Computed values

Sc2C (discandium carbide) (space group P63mc, no. 186); HSEsol; calculated E_g: 0.00 eV